Computed values

## InGa3PSb3 (#38), -1.5% biaxial strain in the (100) plane
TASK results
median optical transition energy: 4.215 eV

## K2HfClBr5 (#107)
PET-MAD-S 1.6 (machine-learned potential) results
mean atomic volume: 32.2 Å³/atom

## ordered Mg0.5Cd0.5S (#156), +2% biaxial strain in the (10-10) plane, other dimensions held
DFT-PBEsol results
directionally averaged hole effective mass (harmonic mean): 0.500 m_e
strain energy: 7.202 meV per atom
average in-plane stress (tensile positive): 2.413 GPa

## BaGdS2 (#166), -2.4% biaxial strain in the (0001) plane
PET-OMat-S (machine-learned potential) results
mean atomic volume: 26.2 Å³/atom

## NiAuIn4 (#123)
DFT (LDA) results
reflectivity at 589 nm: 67.16 %
index of refraction n for 589 nm light: 3.129
extinction coefficient k at 589 nm: 4.589
index of refraction n for 193 nm light: 0.756
extinction coefficient k at 193 nm: 1.725

## Zr3GeO8 (#121), +1.6% uniaxial strain along [001], other dimensions held
DFT-PBEsol results
calculated Eg (direct): 4.208 eV

## MgAu2Ga (#225)
DFT (LDA) results
lowest ω_opt(Γ) (< 0 if imaginary): 71.09 cm⁻¹

## Rb2PtC6N6 (P-31m)
DFT-PBEsol results
lowest ω_opt(Γ) (< 0 if imaginary): 26.83 cm⁻¹
one-third of the trace of the high-frequency dielectric tensor: 2.239
mean long-wavelength refractive index: 1.496
double refraction (ne − no): 0.017
experiment: Rb2PtC6N6 (phase not stated): refractive index 1.478 (single crystal, least principal value)

## MnPdNi4 (F-43m), spins parallel
HISS results
net magnetic moment μ: 1.15 Bohr magnetons per atom

## Mn5Pt3 (P4/mmm)
DFT-PBEsol results
remark: doubtful
density: 13.23 g/cm3
avg. NN distance rNN: 2.636 Å
unit-cell edge length a: 5.441 Å
c-axis lattice parameter: 3.645 Å
mean distance between the manganese site and the 12 closest atoms: 2.670 Å

## β-caesium lead bromide
revTPSS results
photon energy at which the absorption coefficient reaches 10 μm⁻¹: 2.969 eV
reflectivity at 589 nm: 16.48 %
index of refraction n for 589 nm light: 2.366
extinction coefficient k at 589 nm: 0.029
index of refraction n for 193 nm light: 1.665
extinction coefficient k at 193 nm: 0.596

## Zr3TaSe8 (P2/m)
OFR2 results
density of states N(E) averaged over approximately EF ± 0.4 eV: 0.311 states/eV per atom

## Ni3Pb (#221)
AM05 results
calculated Eg: 0.00 eV

## calcium dicarbide (CaC2) (#139), +1.5% biaxial strain in the (001) plane
DFT-PBEsol results
strain perpendicular to the (001) plane: -0.207 %

## Pd2CoNiGe2 (#115)
WC results
density of states N(E) averaged over approximately EF ± 0.2 eV: 0.427 states/eV per atom

## K2Sn4SeS7 (#1), +3% biaxial strain in the (010) plane
EV93 results
conduction-band effective mass: 0.83 m_e

## TiRu6Si5 (#65), -0.5% uniaxial strain along [010]
DFT-r2SCAN results
calculated Eg: 0.00 eV

## BaMgPH (P4/nmm), on the lattice of BaMgAsH
TASK results
calculated Eg (direct): 2.718 eV

## Pt3Mg7 (Im-3m)
DFT-r2SCAN results
density: 6.394 g/cm3
avg. NN distance rNN: 2.690 Å
unit-cell edge length a: 9.223 Å
mean radius of the first coordination shell around the magnesium site: 2.784 Å

## alpha-oxygen
rVV10 results
mean atomic volume: 17.3 Å³/atom

## NaYCl2Br2 (R3m)
DFT-r2SCAN results
mean atomic volume: 27.9 Å³/atom

## Fe3GaIn2 (#123)
DFT-PBEsol results
largest on-site spin moment: 2.124 μB
orbital moment of the most magnetic element: 0.084 μB
GH: 40.84 GPa
VRH-averaged elastic modulus E: 110.1 GPa
stiffness matrix element C11: 140.7 GPa
stiffness matrix element C12: 116.9 GPa

## RhCoInAl (#216)
MACE-MPA-0 (machine-learned potential) results
GH: 61.50 GPa
VRH-averaged elastic modulus E: 163.2 GPa
stiffness matrix element C11: 209.6 GPa
stiffness matrix element C12: 130.5 GPa
stiffness matrix element C44: 82.70 GPa
polycrystalline Poisson's ratio ν (Hill average): 0.327

## TaNb2Si6 (#24), I212121 order with 67% unlike pairs
DFT (LDA) results
remark: doubtful: it includes the strain energy of another functional's geometry
formation energy from the elements: -0.61 eV/atom